- Si-I, point defect Pt_Si, charge state +1, total spin 1/2, approximate point group C3v: PBEsol on HSE06 geometries total net spin on platinum atoms 0.16 electrons, total net spin on silicon atoms 0.84 electrons